Calculated properties

PET-OMat-S (machine-learned potential) gives Ni3Cu3Sn2 in R3m (remark: without LO-TO splitting) a highest-frequency Γ mode without LO–TO splitting of 211 cm-1.
PET-OMat-S (machine-learned potential) gives VSiC2 in P3m1 a wavenumber of the lowest-lying optical phonon at the Brillouin zone centre (negative if imaginary) of 77.14 cm-1.
PET-MAD-S 1.6 (machine-learned potential) predicts that HfTi3Si4 in Pm (-1.5% biaxial strain in the (001) plane) has a mean atomic volume of 15.1 Å³ per atom.
r2SCAN meta-GGA gives CuCl in Fm-3m a theoretical E_g^dir of 2.171 eV. When CuCl (F-43m) is measured, the band gap is 3.4 eV (direct).